Simulation summary

Task: estimate the DFT-LDA result for BiGaO3 [P4mm, No. 99].
Answer: calculated smallest valence-to-conduction band gap at the same k-point 2.680 eV

Task: estimate the HSE06+D3(BJ) result for SSe5W3 [Cm, No. 8].
Answer: calculated smallest valence-to-conduction band gap at the same k-point 2.074 eV

Task: estimate the DFT-LDA result for C12H14Cl2N2O8 [P-1, No. 2] (at 3 GPa).
Answer: calculated smallest valence-to-conduction band gap at the same k-point 3.216 eV

Task: estimate the HSE06 hybrid DFT result for palmierite-type Ba3O8V2.
Answer: calculated smallest valence-to-conduction band gap at the same k-point 5.622 eV
As measured, Ba3O8V2 (R-3m) has an optical gap of 4.0 eV (rhombohedral, fundamental absorption boundary, optical absorption).